Calculations on HgBrCl (Pnma) with DFT-HSE06 yield a calculated Eg (direct) of 3.59 eV and a calculated Eg (with SOC) of 3.44 eV.

With DFT-r2SCAN, we obtain for As1 Se1 Zr2 (No. 194) a total magnetic moment per atom of 0.0 Bohr magnetons per atom.

With DFT-HSE06, we obtain for Ga3O4 (P63mc) a calculated Eg of 2.6 eV.

With HSEsol, we obtain for Cd1 N31 Pm31 S1 (No. 8) a theoretical density of 8.07 g cm⁻³ and an energy above the lowest-energy combination of other phases of 28 meV per atom.

With an optimally tuned hybrid (PBE-based), we obtain for enargite-type Cu3PS4 a tuned short-range Hartree–Fock exchange fraction of 24.4 % and a Wannier spread Ω of the orbital used for tuning of 3.27 Å².

With r2SCAN+rVV10, we obtain for Cd3 Hg1 Se4 Te2 Zn2 (No. 115) a K0 of 54 GPa.

Calculations on N1 Sc1 Ta1 (No. 129) with DFT-r2SCAN yield a formation energy of -1.4 eV atom⁻¹.

With DFT-r2SCAN, we obtain for the (112) face of Ir1 Pt3 V2 W2 (No. 119) an E_vac − EF of 4.7 eV.

With DFT-r2SCAN, we obtain for chalcopyrite BeGeAs2 a r2SCAN electronic dielectric constant of 11.08.

With DFT-r2SCAN, we obtain for Zr3InC2 MAX phase a K0 of 147 GPa.

With DFT-HSE06, we obtain for Al2 Ca1 O6 Th1 (No. 26) a calculated Eg of 6.4 eV.

Calculations on the (100) face of Ca1 O4 Rb2 Sn1 (No. 82) with DFT-r2SCAN (remark: on (100), next to Ca, O and Rb) yield a r2SCAN E_act for surface dissociation of H2 (gas-phase initial state) of 0.27 eV, an energy barrier for H2 dissociation from the molecularly adsorbed state (r²SCAN) of 0.38 eV, a r2SCAN transition-state energy for H2 dissociation of 0.27 eV and a dissociative chemisorption energy of H2 with fragments on neighbouring sites at the r²SCAN level of -0.25 eV.

Calculations on an O interstitial defect in Re4 Ti5 (No. 164) with DFT-r2SCAN yield a single-atom oxygen binding energy in the host of 3.18 eV, a partial atomic volume of a single added O atom of 5.2 Å^3 and a change in total cell magnetisation on addition of one oxygen atom of 0.00 Bohr magnetons.

With HSE06 with spin-orbit coupling, we obtain for B1 In1 S3 (No. 167) a difference between the direct and fundamental band gaps (HSE06+SOC) of 0.10 eV and a HSE06 band gap reduction due to spin-orbit coupling of 0.02 eV.

Calculations on Au8 Ba1 Ge8 La1 Sc6 (No. 143) with DFT-r2SCAN yield a K0 of 90 GPa.

With r2SCAN+rVV10, we obtain for Ga2 Ge4 Mo3 (No. 43) a formation energy of -0.1 eV atom⁻¹.